The 151Eu Mössbauer spectrum of Li6Eu5Sn9 (Cmcm) was studied in DFT-r2SCAN, where its average Mössbauer isomer shift (IS) referenced to EuF₃ equals -10.4 mm/s.

Eu-151 Moessbauer spectrometry of Eu₅Pt₂ (C2/c) was studied in DFT-r2SCAN, where its average Mössbauer isomer shift (IS) referenced to EuF₃ equals -4.7 mm/s.

Eu-151 Moessbauer spectrometry of CsEuTe₃O₈ (P-1) was studied in DFT-r2SCAN, where its average Mössbauer isomer shift (IS) referenced to EuF₃ equals 1.2 mm/s.

The 151Eu Mössbauer spectrum of Eu11Zn6As12 (C2/m) was studied in r2SCAN+rVV10, where its average Mössbauer isomer shift (IS) referenced to EuF₃ equals -9.6 mm/s.

Eu-151 Moessbauer spectrometry of Eu₃SnI₈ (R-3m) was studied in r2SCAN+rVV10, where its average Mössbauer isomer shift (IS) referenced to EuF₃ equals -13.2 mm/s.

Within DFT-r2SCAN, the 151Eu Mössbauer spectrum of EuBO3 (P-1) is found to have an average Mössbauer isomer shift (IS) referenced to EuF₃ of 0.8 mm/s.

Within DFT-r2SCAN, Eu-151 Moessbauer spectrometry of Eu₃SbO₇ (Cmcm) is found to have an average Mössbauer isomer shift (IS) referenced to EuF₃ of 1.1 mm/s.

Within DFT-r2SCAN, the 151Eu Mössbauer spectrum of Eu7Au3 (P63mc) is found to have an average Mössbauer isomer shift (IS) referenced to EuF₃ of -5.7 mm/s.

Within DFT-r2SCAN, Eu-151 Moessbauer spectrometry of Eu₃ReO₆ (P2₁/c) is found to have an average Mössbauer isomer shift (IS) referenced to EuF₃ of -6.6 mm/s.

Within DFT-r2SCAN, the 151Eu Mössbauer spectrum of EuGa (C2/m) is found to have an average Mössbauer isomer shift (IS) referenced to EuF₃ of -7.3 mm/s.

Eu-151 Moessbauer spectrometry of orthorhombic Eu₂SiO₄ was studied in DFT-r2SCAN, where its average Mössbauer isomer shift (IS) referenced to EuF₃ equals -13.7 mm/s.

Within r2SCAN+rVV10, Eu-151 Moessbauer spectrometry of Eu₂CdAs₂ (Cmc2₁) is found to have an average Mössbauer isomer shift (IS) referenced to EuF₃ of -10.3 mm/s.

Within DFT-r2SCAN, the 151Eu Mössbauer spectrum of NaEu3(SO4)4 (Pm) is found to have an average Mössbauer isomer shift (IS) referenced to EuF₃ of -10.5 mm/s.

Within DFT-r2SCAN, the 151Eu Mössbauer spectrum of Eu2O3 (C2/m) is found to have an average Mössbauer isomer shift (IS) referenced to EuF₃ of 1.6 mm/s.

Within r2SCAN+rVV10, Eu-151 Moessbauer spectrometry of ordered EuI₁.₅Br₀.₅ (P3m1) is found to have an average Mössbauer isomer shift (IS) referenced to EuF₃ of -13.4 mm/s.

The 151Eu Mössbauer spectrum of Eu2Tl3In (P3m1) was studied in DFT-r2SCAN, where its average Mössbauer isomer shift (IS) referenced to EuF₃ equals -11.1 mm/s.